Simulation summary

formula & case & functional & remark & H binding energy relative to interstitial H 5.8 Å into a-InGaZn4O7, positive if bound, EF at midgap of a-InGaZn4O7 [eV] & H dissociation energy to interstitial H 5.8 Å into a-InGaZn4O7, EF at the CBM of a-InGaZn4O7 [eV] \\
\hline
missing O atom with H added, near the boundary of amorphous HfO2 on amorphous InGaZn4O7 & 0.9 Å deep in a-InGaZn4O7, measured from interface 2 & DFT (r2SCAN) & one site in one model; the passivant doesn't stay bonded at the defect; a nearby site is lower; a lower state of another sort isn't counted; includes a wider rearrangement of the stack; not checked against measurements & 1.66 & 1.22 \\